First-principles data

GGA-PBEsol run on amorphous SiO₂ surface model (OH coverage = 4.1 nm⁻²), band of the antisymmetric Si-O stretch of O bonded to C and Si (mixed with the skeletal bend at Si bonded to C and three O; O-C stretch of CH3 bonded to O; one mode per cell) at the reacting site after the step O-H* + Si(nPr)(OMe)3 → O-Si(nPr)(OMe)2* + MeOH, lateral cell size 1.5 nm² (remark: not checked against measurements; one small patch, and a learned potential made the glass; another conformer than in r2SCAN+rVV10; the product may have lower forms; rough, from few k-points) finished: IR band intensity per simulation cell (sum over both field directions parallel to the surface) = 170 km/mol